DFT results

When gamma-Si₃N₄ (pressure: 15 GPa) is calculated with rSCAN (remark: doubtful: it includes the strain energy of another functional's geometry), the enthalpy relative to the P63/m structure is -25.59 meV/atom.